rVV10 run on Hf2SnSe4Te2 (P3m1) finished: mean atomic volume = 28 Å3/atom
WC run on Ga2BAs2Sb (Imm2) finished: mean atomic volume = 21 Å3/atom
HISS run on BaSrCaS3 (C2/m) finished: harmonic mean of the directional hole effective masses = 0.559 mₑ, VRH shear modulus G = 32.78 GPa, VRH-averaged elastic modulus E = 81.44 GPa, frequency of the highest optical mode at Γ in the computed cell = 293.5 cm⁻¹, formation energy referenced to the P-3m1 phases of Ba2CaS3 and Sr2CaS3 = 14.63 meV/atom, Poisson's ratio (Hill) = 0.242
DFT-r2SCAN run on K2BaCdBiSb (I2_12_12_1) finished: harmonic mean of the directional hole effective masses = 1.628 mₑ, VRH shear modulus G = 7.56 GPa, VRH-averaged elastic modulus E = 19.92 GPa, Poisson's ratio (Hill) = 0.317, polycrystalline longitudinal sound velocity = 2.503 km/s